Simulation summary

We ran GGA-PBE on hexagonal Co5Hf (space group P6/mmm) and found that its mass density is 10.19 g/cc, its signed distance to the hull of all other phases (positive above) is 80 meV per atom, its atomization energy per atom is 5.37 eV/atom and its electronic density of states at the Fermi level N(E_F) is 1.39 per eV per atom.
We ran r2SCAN meta-GGA on monoclinic Ni5Sb (space group C2/m) (remark: the magnetic order is undecided) and found that its maximum local magnetic moment is 0.43 μB, its μ_0M_s is 0.00 T, its magnitude of the spin polarisation P at the Fermi energy is 0.0 % and its energy change from FM to the most stable non-FM ordering is -3 meV per magnetic atom.
When triclinic As4H2O2S3 (space group P1) is calculated with r2SCAN+D4, the mass density is 3.38 g/cc and the signed distance to the hull of all other phases (positive above) is 82 meV per atom.
When RbSr2I4Br (space group I4/mcm) is calculated with r2SCAN+rVV10, the formation energy per atom is -1.98 eV/atom.
When Cs2CrO4 (space group Cmcm) (no spin) is calculated with GGA-PBE, the theoretical direct gap E_g^dir is 2.98 eV.
We ran r2SCAN meta-GGA on Rb3Cu3Co2S6 (space group C2) and found that its formation energy per atom is -0.76 eV/atom.
When KLi5S3 (space group C2/m) is calculated with GGA-PBE, the formation energy per atom is -1.25 eV/atom.
When hexagonal IrSnSr (space group P-62m) is calculated with r2SCAN meta-GGA, the mean atomic volume is 23.2 Å3/atom.
When rhombohedral InO6TaYb2 (space group R3) is calculated with r2SCAN+U, the net magnetization is 0.00 μB/atom.
When tetragonal BaGePt (space group I41md) is calculated with GGA-PBE, the mass density is 8.47 g/cc, the atomization energy per atom is 4.51 eV/atom and the electronic density of states at the Fermi level N(E_F) is 0.34 per eV per atom.
When orthorhombic K3Te7 (space group Cmmm) is calculated with r2SCAN meta-GGA, the mass density is 4.25 g/cc, the atomization energy per atom is 2.44 eV/atom and the electronic density of states at the Fermi level N(E_F) is 0.431 per eV per atom.
We ran r2SCAN+U+rVV10 on TlMnO2 (space group P-1) and found that its mass density is 7.74 g/cc and its signed distance to the hull of all other phases (positive above) is 3 meV per atom.
We ran r2SCAN meta-GGA on BaAlH5 (space group Pna21) and found that its theoretical direct gap E_g^dir is 3.32 eV.
We ran PBEsol+DMFT at 600 K on rhombohedral B2FeO6Y (space group R32) (double counting: following, kelvin: 600) and found that its proportion of states on the magnetic ions at the poorer edge of the DMFT band gap, defined as 0 if the gap is absent or set by a broad band is 44 %.
We ran r2SCAN meta-GGA on monoclinic BaF6OV2 (space group Cc) and found that its mean atomic volume is 13.2 Å3/atom.
We ran r2SCAN+U on monoclinic Cr5O8 (space group C2) and found that its mean atomic volume is 9.8 Å3/atom.
We ran r2SCAN meta-GGA on cubic CdPt2Sc (space group Fm-3m) and found that its formation energy per atom is -0.90 eV/atom.
When Ir3AsS4 (space group Cc) is calculated with r2SCAN meta-GGA, the bulk modulus is 178 GPa.
When tetragonal BaPdSn (space group P4/nmm) is calculated with r2SCAN meta-GGA, the mean atomic volume is 30.1 Å3/atom.
When hexagonal Pd2ZnZr (space group P63/mmc) (spin polarisation off) is calculated with r2SCAN meta-GGA, the mean atomic volume is 17.0 Å3/atom.
We ran DFT-LDA on monoclinic BiLaSb4 (space group P21/m) (compare: mixture) and found that its volume in the local-density approximation is 29.60 Å3/atom and its E_f (LDA) is -0.428 eV/atom.
We ran r2SCAN meta-GGA on LuMgNi2As2 (space group P63/mmc) and found that its formation energy per atom is -0.80 eV/atom.
When tetragonal CaPdSi3 (space group I4mm) is calculated with r2SCAN meta-GGA, the formation energy per atom is -0.52 eV/atom.
We ran r2SCAN+U on KMgCrF6 (space group R3m) and found that its mass density is 3.18 g/cc.